Computed values

## thallium chromium selenide (TlCr5Se8) [P-1], vanadium-for-Cr substitution (site 1 of 3), 1/10 substitution
PBEsol results
net magnetic moment of the simulation cell (spin only): 29 μB
maximum local spin moment: 2.908 μB

## TiAl3 [P63/mmc], neutral Al-on-Ti antisite, 48-atom cell
optB88-vdW results
N(E) within ~0.4 eV of EF: 0.538 states/eV per atom

## ordered GaP0.5Sb0.5 [P1], V(Sb)^0 defect (site 2 of 3), 24-site supercell
r2SCAN results
average outward movement of the atoms coordinating the defect site: -0.099 Å
maximum displacement of a host atom from its unrelaxed position: 0.652 Å

## Pt-Ni-Al compound Pt6Ni2Al [C2/m], (001) facet, d_slab = 7.7 Å
HSE06 results
remark: doubtful
WF: 5.07 eV

## ordered PtS0.5Se1.5 [P3m1]
SCAN results
N(E) within ~0.4 eV of EF: 0.115 states/eV per atom

## CdI2 [P-3m1], sheet, 3 layers
rVV10 results
VBM depth below vacuum: 6.35 eV

## zirconium titanium nitride (ZrTi2N) [Cmmm], Sn(Ti) defect, 1/18 substitution
HSE06 results
N(E) within ~0.4 eV of EF: 0.407 states/eV per atom

## sillimanite (Al2SiO5) [Pnma], As substituting for Si, 1 in 4
r2SCAN results
lattice constant a: 7.774 Å
unit-cell parameter b: 5.823 Å
lattice constant c: 7.424 Å
average of the 4 shortest interatomic distances from the doping site: 1.809 Å
atomic volume change ΔΩ/Ω0: 1.190 %

## Mn-Co compound MnCo2 [Cmcm]
PBEsol results
bulk modulus: 306 GPa

## Cs2KRbTeSe5 [Cm]
PET-OMAD-S (machine-learned potential) results
G_VRH: 8.52 GPa
polycrystalline Young's modulus (Hill): 21.60 GPa
highest zone-center phonon frequency of the computed cell: 227.7 cm⁻¹
energy of mixing ΔE_mix (reference states: Cs2KRbTe6 and Cs2KRbSe6, both in space group Cm): -23.14 meV atom⁻¹
Poisson's ratio from the Hill-averaged bulk and shear moduli: 0.267
longitudinal sound speed in the polycrystalline material: 2.451 km/s

## Al [P31m], Pb(Al) defect (site 1 of 4), 1/54 substitution
r2SCAN results
remark: doubtful
N(E) within ~0.4 eV of EF: 0.433 states/eV per atom

## Tl3TaS4 [I-43m], Ti substituting for Ta, 1 in 4
HSE06 results
computed widest gap in the density of states around EF: 3.191 eV
computed energy gap between occupied and unoccupied states: 0.000 eV
expt.: undoped Tl3TaS4 (I-43m): band gap 2.6 eV

## calcium vanadium oxide (CaV2O5) [Pmmn]
DSH results
remark: doubtful
computed widest gap in the density of states around EF: 4.889 eV

## hafnium zirconium niobium nitride (HfZr5NbN7) [R3m], V(Zr)^0 defect (site 5 of 5), 42-site supercell
r2SCAN results
average outward movement of the atoms coordinating the defect site: 0.075 Å
maximum displacement of a host atom from its unrelaxed position: 0.092 Å

## (001)-oriented GeTe2 surface [C2/c], d_slab = 17.2 Å
AM05 results
remark: doubtful: it includes the strain energy of another functional's geometry
surface energy σ: 0.31 J/m²

## hafnium zirconium nitride (Hf4Zr3N8) [C2/m]
rev-vdW-DF2 results
N(E) within ~0.4 eV of EF: 0.202 states/eV per atom

## Ca2CrPO7 [Cm], V(O)^0 defect (site 1 of 5), 33-site supercell
r2SCAN results
remark: doubtful: differences from other cells or methods may come from unequal k-meshes, smearings or other settings
maximum local spin moment: 1.846 μB

## T′-La2CuO4 [I4/mmm], Se substituting for O (4-fold site), 1 in 20
HSE06 results
energy of substitution: 5.65 eV

## Y2PTe [R3m], Zr(Y) defect (3-fold site), 1/14 substitution
PBEsol results
N(E) within ~0.4 eV of EF: 0.412 states/eV per atom

## Sr-Cu-Sn compound SrCu2Sn [R-3m]
PBEsol results
computed bandgap: 0.00 eV

## Mg2SiO4 [Cmc21], Pd substituting for Si, 16.7% Pd
HSE06 results
computed widest gap in the density of states around EF: 3.429 eV
computed energy gap between occupied and unoccupied states: 3.429 eV
expt.: undoped Mg2SiO4 (forsterite, Pnma): band gap 8.8 eV (298 K, approximate value)

## Mn3Co [P4/mmm], (110) surface, 3.9 Å film
PBEsol results
remark: doubtful
surface energy σ: 2.56 J/m²

## strontium platinum germanide (Sr3Pt4Ge2) [C2/m], (110) facet, d_slab = 7.9 Å
r2SCAN results
avg. NN distance rNN: 2.618 Å
extent of the slab's atomic coordinates along the surface normal: 6.715 Å
shortest nearest-neighbor distance: 2.391 Å

## PdNi5Te6Se2 [R3m]
MACE-MPA-0 (machine-learned potential) results
bulk modulus: 76 GPa